DFT results

Crystal; Symmetry; Case; Method; Remark; Result
Cd2Si2P3As; C2; -; MACE-MPA-0 (machine-learned potential); -; formation energy -0.20 eV per atom
SnSi2C3; Imm2; -; DFT-HSE06; doubtful: it includes the strain energy of another functional's geometry; formation energy 0.11 eV per atom
PdAlTe4; P-1; -; SG4; -; average DOS within approximately ±0.4 eV of the Fermi level 0.455 states/eV per atom
ZnHgTe2; P3m1; -; Stillinger-Weber (force field); -; minimum optical phonon frequency ω_min at the Γ point (imaginary modes negative) 28.98 cm⁻¹
LuHfSbO6; P312; -; r²SCAN+D3(BJ); -; formation energy -2.96 eV per atom
BaSbAs; Amm2; -; DFT (LDA); -; volume 30.4 Å^3/atom
CaIn2SnO6; R3; at 9 GPa; DFT-HSE06; -; volume 12.3 Å^3/atom
Ba3SiSe3SO; Cm; -; HSE06+BSE; -; n at 589 nm including e–h interaction 2.534
Hf2N2Te; Immm; -; GLLB-SC; -; harmonic mean of the directional hole effective masses 0.681 mₑ
Zr2Si2TeSe; P4mm; +2% biaxial strain parallel to (110); DFT-PBEsol; -; volume 20.2 Å^3/atom
CsZnBiF6; P312; under biaxial strain of -1.5% in the (10-10) plane, other dimensions fixed; evGW0@PBEsol; -; calculated E_gap 7.76 eV
Zr3PtAl3Ge2; P-62m; -; PET-OMat-S (machine-learned potential); -; B_0 119 GPa
chalcopyrite MgSiAs2; I-42d; under 2 GPa pressure; DFT-PBEsol; -; volume 22.7 Å^3/atom
In5P2Sb3; I-4m2; -; MACE-MPA-0 (machine-learned potential); -; minimum optical phonon frequency ω_min at the Γ point (imaginary modes negative) 36.43 cm⁻¹
Ca3SnSe4; Cmmm; -; M05-2X; -; calculated E_gap 4.59 eV
Na2CdSe2; P3m1; -; DFT-r2SCAN; -; harmonic mean of the directional hole effective masses 0.382 mₑ
Zr3V3C5N; P4/mmm; -; DFT-HSE06; doubtful; degree of spin polarisation around E_F 44.07 %
hexagonal NiS; -; -; DFT-r2SCAN; -; minimum optical phonon frequency ω_min at the Γ point (imaginary modes negative) 96.81 cm⁻¹
RuNiCu; P3m1; -; MACE-MPA-0 (machine-learned potential); -; formation energy 0.16 eV per atom
MgPb2SnS4; P2/m; +2.4% [100] uniaxial strain, lateral dimensions fixed; SCAN+rVV10; -; "strain-induced change in total energy 3.608 meV per atom; uniaxial tensile stress (negative in compression) 2.238 GPa"
CaMgTl2BrCl5; P1; under 3 GPa pressure; DFT-r2SCAN; -; total (electronic + ionic) dielectric constant 12.2
CaGeTe2; Pm; -; MACE-MPA-0 (machine-learned potential); -; minimum optical phonon frequency ω_min at the Γ point (imaginary modes negative) 46.20 cm⁻¹
SrPbFeNbO6; F-43m; -; revTPSS; not the ground state; volume 12.9 Å^3/atom
HfZr2SiO8; P-42m; on the lattice of HfZr2TiO8; DFT-HSE06; -; calculated min. direct gap 5.399 eV